formula, system, theory, remark, classical turning point at 1 eV [Å], classical turning point at 3 eV [Å], classical turning point at 10 eV [Å], classical turning point at 30 eV [Å], classical turning point at 100 eV [Å], classical turning point at 300 eV [Å]
"Co–I pair (neutral atoms, isolated)", "lowest electronic state found, head-on collision, by centre-of-mass energy", scalar-relativistic Hartree-Fock, not checked against measurements, 2.014, 1.900, 1.672, 1.407, 1.114, 0.873